Computed values

According to r2SCAN+rVV10, tin sulfide (SnS2) (No. 164) (1T, shear along [-1100] on (0001), with the other stress components fully relaxed) (remark: the indices depend on the axes' setting, which may be turned 180° about c from the usual one) has a gap between the layers (at 12.2% shear strain) of 3.249 Å, a gap between the layers (at 14% shear strain) of 3.315 Å and a gap between the layers (at 17.5% shear strain) of 3.437 Å. At the r2SCAN+rVV10 level, B1 N1 (No. 194) (layered hexagonal form, shear on (0001) in [2-1-10], remaining stress components zero) shows a gap between the layers (at 12.2% shear strain) of 3.293 Å and a gap between the layers (at 14% shear strain) of 3.300 Å.